First-principles data

According to PBEsol on HSE06 geometries, Ti replacing Zr neighboring N replacing O in monoclinic zirconium(IV) oxide (space group P21/c) (charge +2, spin 1/2, on the O site with 3 Zr at a mean 2.09 Å, about C1 symmetry, nucleus: Zr with 6 O at 2.05 to 2.27 Å and 1 N at 2.37 Å, 2.37 Å from the atom with the most spin) (remark: not checked against measurements) has an e²qQ/h (⁹¹Zr) of 29.1 MHz.